Computed values

We ran r2SCAN+rVV10 on acetylacetone (enol) adsorbed on α-cristobalite SiO2(101) with 4.9 Cl per nm² (coverage 0.61 per nm², intact) and found that its surface preparation energy (distortion to the adsorption geometry) is 0.04 eV, its adsorbate strain energy (distortion/interaction analysis) is 0.02 eV, its adsorbate-surface interaction energy E_int at the adsorbed geometry is -0.54 eV and its nonlocal vdW term of the adsorption energy is -0.34 eV.

We ran r2SCAN-D4/SMD//B3LYP-D4 on the aqueous cleavage of the Si-Si bond of SiH(OSiH3)(SiH3)-SiH3 (a cluster model of silicon's native oxide) by water (helped by NH3) (3 further explicit waters, etchant at 1 mol/L, associative path) (remark: this method missed its lab check) and found that its largest free energy barrier at 25 °C measured from the reactants or any preceding minimum is 50.7 kJ/mol and its lg(k/s⁻¹) per bond from Eyring theory at 25 °C and c(etchant) = 1 mol/L is 3.9.

We ran r2SCAN meta-GGA on silicon-site vanadium adjacent to carbon-site boron in 4H-silicon carbide (4H polytype, charge 0, on the C site with 4 Si at 1.89 Å and the Si site with 4 C at 1.88 to 1.89 Å, atom: B with 1 V at 1.94 Å and 3 Si at 1.95 Å, part of the defect) and found that its QTAIM atomic charge of B in the ground state is -2.02 e.

When the silicon–silicon complex (SiAs–SiAs) in GaAs (gallium(III) arsenide) (charge 0, atom: As with 4 Ga at 2.43 to 2.47 Å, 4.0 Å from the defect) is calculated with HSE06 ΔSCF on r2SCAN geometries (remark: such values missed their lab check; the ground state's spin is unsure; one k-point can split like atoms by about 0.3 eV; less sure, as charge may have moved towards the hole), the As 3d core-level binding energy shift from the defect-free crystal is -0.22 eV.

We ran PBEsol ΔSCF on HSE06 geometries on a Hf atom (bonded to 5 O at 1.97 to 2.16 Å; 2.1 Å from the defect's centre; 3.2 Å into the amorphous HfO2 from the SiO2/HfO2 interface nearest the channel's upper face) at an O vacancy (charge 0; 2.9 Å into the amorphous HfO2 from the SiO2/HfO2 interface nearest the channel's upper face) in a stack of HfO2-on-SiO2 dielectric stack on the (110) surface of silicon (remark: atoms' shifts narrowly missed their lab check; one small model of the interface; without the defect, a final state kept from drawing electrons into an empty level; a final state kept from drawing electrons into an empty level; the frozen core made Hf's shifts 21% too large in test molecules) and found that its Hf 4f core-level shift (CLS) referenced to the same atom in the defect-free cell is -0.42 eV, its Hf 4f initial-state shift referenced to the same atom without the defect is -0.07 eV and its final-state (screening) contribution to the Hf 4f binding energy shift relative to the same atom in the defect-free structure is -0.35 eV.

When the gallium–cadmium complex (Ga_i–Cd_Ga) in GaN (gallium(III) nitride) (charge +1, spin 1/2, about Cs symmetry, nucleus: Ga with 3 N at 1.93 to 2.02 Å, 1 Cd at 2.43 Å and 5 Ga at 2.46 to 2.60 Å, part of the defect and with the most spin) is calculated with HSE06 hybrid DFT (remark: this charge is never the stable one; the isotropic part lacks core polarization), the gallium-69 hyperfine parameter along the principal axis of weakest coupling is 4187 MHz, the ⁶⁹Ga A-tensor eigenvalue of intermediate magnitude is 4187 MHz and the ⁶⁹Ga principal hyperfine coupling constant (largest in magnitude) is 4378 MHz.

When a Ga vacancy near the interface of Al2O3 on As-terminated In0.5Ga0.5As(001) (8.4 Å into the In0.5Ga0.5As from interface 2, the lower As-terminated (001) face of In0.5Ga0.5As against Al2O3, at a site bonded to 4 As) is calculated with HISS (remark: one site in one model; the same calculation in HSE06 missed its lab check), the U_eff = E(q+1) + E(q−1) − 2E(q) at q = -2 is 0.32 eV.

When one impact of a neutral 35 eV Ar atom on bare Ru(0001) (incident along the normal, aimed at a point 0.1 Å from the highest Ru atom, on a line that passes 0.10 Å from Ru at the top and 1.48 Å from Ru 2.0 Å below the top, slab at 0 K) is calculated with r2SCAN molecular dynamics (remark: one trajectory, not a mean), the Ar projectile depth at deepest penetration (from the topmost host atom, positive downward) is -1.28 Å, the minimum projectile–Ru distance along the trajectory is 1.40 Å and the highest recoil energy among the slab's ruthenium atoms is 22.12 eV.

When V at the coincidence interface of Cu(111) with Ru(0001) (one solute atom per 0.72 nm², matched at 13:12 surface cells, rotated by 16.1°, Ru strained by -2.7% and -2.7%) is calculated with r2SCAN meta-GGA (remark: this method missed its lab check; an idealized interface, with no sites tried inside the Ru; the conductor would break within itself first), the solute-induced change in the work of separation per solute atom in the Rice-Wang model, solute on the Cu side after fracture (negative = embrittling) is 0.92 eV and the areal change in interface separation energy caused by the solute, solute left on the Cu surface is 0.20 J m⁻².

When interstitial O near the interface of amorphous HfO2 on amorphous SiO2 (5.3 Å into the amorphous HfO2 from interface 1, bonded to 2 O at charge +2, bonded to 3 Hf at charge -2) is calculated with HSE06 hybrid DFT (remark: one site in one model; a metastable level; the defect moves or rebonds away from this site; not converged with the cell's size; this method missed its lab check; includes rebonding), the offset ΔQ of the potential energy minima in the configuration coordinate diagram, 0/-1 is 13.8 amu^½ Å.

When a Ga atom (bonded to 4 O; 3.85 Å from the defect) at an O vacancy with one H 2.0 Å away (charge -1; as H on metal; the missing O was bonded to 3 Ga; the metals nearest to the vacant site are Ga at 1.2 Å, Ga at 1.5 Å, Ga at 2.9 Å, Ga at 3.3 Å and Ga at 3.5 Å) in amorphous Ga-Zn oxide (Ga:Zn = 5:1) is calculated with r2SCAN meta-GGA (remark: not checked against measurements; a learned potential made the glass; metals trap two of the electrons; includes a lasting rearrangement of the glass; without the cell's charged background, about 0.2 eV higher per unit of positive charge; with the core hole its sign may differ), the Ga 1s binding energy shift in the initial-state approximation, relative to the Ga mean in the pristine film is 0.07 eV and the initial-state chemical shift of the Ga 1s XPS binding energy from the same atom's defect-free value is 0.00 eV.

We ran rev-vdW-DF2 on an AP-stacked bilayer of GaSe-structured GaTe with the AbbA BaaB stacking sequence (sites lettered from the bottom, anions in capitals) (remark: not checked against measurements) and found that its absolute VBM position (referenced to the vacuum above) is -5.118 eV and its conduction band minimum relative to the top vacuum level is -4.310 eV.

When an O vacancy with added Cl near the interface of amorphous Al2O3 on monolayer MoS2 (1.5 Å into the amorphous Al2O3 from interface 1) is calculated with r2SCAN+rVV10 (remark: one site in one model; not checked against measurements), the binding energy of Cl relative to a free Cl atom (positive if bound), charge state +1 before and after binding is 5.57 eV.

We ran r2SCAN+rVV10 on Hf0.5Zr0.5O2 (Pca2₁) doped with Ce at 12.5% of the cation sublattice ((001) film at +2% biaxial strain, one quasi-random Hf14Zr14Ce4O64 cell, uniform polarization reversal with oxygen crossing the cation planes, through Pbcm) and found that its transition-state volume per cation is 34.24 Å³ and its calculated energy band gap (at the transition state) is 1.93 eV.

We ran HSE06 hybrid DFT on the nitrogen–arsenic complex (NC–AsC) in cubic C (carbon) (space group Fd-3m) (charge +1, spin 1/2, about Cs symmetry, nucleus: As with 1 N at 1.71 Å and 3 C at 1.77 to 1.78 Å, part of the defect, 2.71 Å from the atom with the most spin) (remark: the isotropic part lacks core polarization; in a test radical the isotropic part was over 25% off the all-electron value) and found that its isotropic hyperfine coupling to arsenic-75 is -1.66 MHz and its ⁷⁵As anisotropic HFCC (A∥ − A_iso)/2 is -1.40 MHz.

We ran spin-polarized r2SCAN+rVV10 on geometries relaxed without spin on a shorted MIM capacitor with a wurtzite Al0.67Sc0.33N(0001) dielectric and Pt(111) electrodes (8 cation planes thick, ordered alloy with zigzag chains of the rarer cation, fcc Pt strained to fit the film, abrupt single-domain model, with Hf in place of all the outermost cations at its top interface, polarized away from the top interface) (remark: the same calculation in HSE06 missed its lab check) and found that its electron injection barrier at the electrode from which the polarization points away is 2.51 eV, its electron barrier height for polarization directed toward the interface is 1.92 eV, its hole barrier height for polarization directed away from the interface is 0.49 eV and its hole barrier height for polarization directed toward the interface is 1.08 eV.

When polar orthorhombic (Pca21) Hf0.5Zr0.5O2 with N on 3.12% of the anion sites and compensating vacancies on 1.56% of the O sites ((001) film at -2% biaxial strain, one quasi-random Hf16Zr16O61N2 cell, lowest unconstrained path found for polarization reversal in 32 formula units) is calculated with HSE06 on r2SCAN+rVV10 geometries (remark: not checked against measurements; the path passes a structure below both polar states), the energy barrier for polarization reversal is 41.3 meV per formula unit.

When Ge-Ti co-doped m-ZrO2 (P21/c), 6.25 cat% Ge and 6.25 cat% Ti (stress-free, one quasi-random Zr28Ge2Ti2O64 cell) is calculated with HSE06 hybrid DFT (remark: not checked against measurements), the short lattice constant of the pseudocubic cell is 5.109 Å, the intermediate pseudocubic lattice parameter is 5.127 Å and the length of the longest pseudocubic cell edge is 5.342 Å.

We ran binary-encounter-Bethe (BEB) theory on G0W0 levels//ωB97X-D3(BJ) on gaseous Y(iPr)Cl2 (name: dichloro(isopropyl)yttrium) (remark: not checked against measurements) and found that its total electron-impact ionization cross section at the peak is 20.7 Å² and its electron impact energy at maximum σ_ion is 68 eV.

We ran PBEsol on HSE06 geometries on Ga on Zr's site next to Ti on Zr's site in monoclinic ZrO2 (space group P21/c) (charge 0, spin 1/2, about C1 symmetry, nucleus: Zr with 7 O at 2.05 to 2.23 Å, 2.15 Å from the atom with the most spin) (remark: hardly checked against measurements for such a metal; a lower, rearranged state exists; the isotropic part is numerically unsure by about 3 MHz; the isotropic part lacks core polarization) and found that its a_iso(⁹¹Zr) is 8.81 MHz.

When a Zn atom (bonded to 5 O; to 4 O without the defect; 3.78 Å from the defect) at interstitial H (charge -1; as H on metal; nearest metals Zn at 1.6 Å, In at 2.6 Å, Zn at 2.7 Å, Ga at 3.1 Å and Zn at 3.1 Å) in amorphous In-Ga-Zn-O (In:Ga:Zn = 5:1:6) is calculated with r2SCAN meta-GGA (remark: such values missed their lab check; a learned potential made the glass; usually not the lowest form at this charge; includes a lasting rearrangement of the glass), the ⁶⁷Zn quadrupole coupling constant (C_Q) is -14.2 MHz and the η (EFG) is 0.53.

When interstitial potassium diffusion in cubic boron arsenide (space group F-43m) (path: the lowest for long-range travel, charge +1) is calculated with r2SCAN meta-GGA (remark: not checked against measurements), the lowest eigenvalue of the saddle-point elastic dipole tensor relative to the orientation-averaged ground state (positive for lattice expansion) is -11.8 eV, the middle principal value of the elastic dipole difference between the transition state and the orientational average of the ground state, positive for expansion is -6.4 eV and the highest principal value of the activation elastic dipole tensor (saddle point minus orientation-averaged ground state, positive for expansion) is 20.9 eV.

We ran r2SCAN meta-GGA on an O atom (bonded to 2 In and 1 Ga; 1.79 Å from the defect) at interstitial H (charge -1; as a hydroxyl; nearest metals In at 2.6 Å, In at 2.6 Å, In at 2.7 Å, Ga at 3.1 Å and In at 3.1 Å) in amorphous In-Ga-Zn-O (In:Ga:Zn = 4:1:1) (remark: not checked against measurements; a learned potential made the glass; metals trap two of the electrons, and in HSE06 such forms are almost never as stable as charge +1; includes a lasting rearrangement of the glass; without the cell's charged background, about 0.2 eV higher per unit of positive charge; with the core hole its sign may differ) and found that its O 1s binding energy shift in the initial-state approximation, relative to the O mean in the pristine film is -0.07 eV and its initial-state chemical shift of the O 1s XPS binding energy from the same atom's defect-free value is -0.42 eV.

We ran PBEsol ΔSCF on r2SCAN+rVV10 geometries on a surface Hf atom (bonded to 4 O, and to N of the adsorbate; 1.0 Å below the adsorbate-free surface's top heavy atom) beside reacted SiH(NMe2)3 (split into C4H13N2Si (on Hf and O) and C2H6N (on Hf)) on bare monoclinic-phase HfO2 (001) substrate (coverage 0.95 per nm²) (remark: its lab check passed, but had no case like this; the surface is metastable, as it has a lower form; other products may be lower; less sure for a transition metal in a compound) and found that its Hf 4f7/2 chemical shift referenced to the substrate's own Hf 4f7/2 line is -0.21 eV.